Simulation summary

Compound, Symmetry, Functional, Computed band-gap energy [eV]
HgMg2Te3, "Cc, monoclinic", HSE06, 2.1